First-principles data

DFT-PBEsol predicts that polar orthorhombic (Pca21) ZrO2 with Sn on 18.8% of the cation sites (stress-free, one quasi-random Zr26Sn6O64 cell, single domain, axis 1 the long one and 3 along the polarization as counted from fluorite) (remark: not checked against measurements) has an elastic constant C44 of 77 GPa, an elastic constant C55 of 60 GPa and an elastic constant C66 of 105 GPa. DFT (LDA) gives orthorhombic Pca2₁ HfO2 ((111) film at +1% biaxial strain, single domain, axis 1 the long one and 3 along the polarization as counted from fluorite) (remark: not checked against measurements) an elastic constant C44 of 94 GPa, an elastic constant C55 of 95 GPa and an elastic constant C66 of 138 GPa.